Calculated properties

Q: What does optB88-vdW//rev-vdW-DF2 give for the reaction Mo(PhMe)2* → Mo(cyclo[C(CH2)CHCHCHCHCH])(PhMe)* + H* on Mo(110) precovered with 9.1 CO per nm² (simulation cell of 1.75 nm² in the surface plane) (remark: the same calculation in rev-vdW-DF2 missed its lab check on clean surfaces' barriers; any barrier to entering the layer is left out)?
A: The energy of the transition state relative to the gas-phase reactant is -1.58 eV.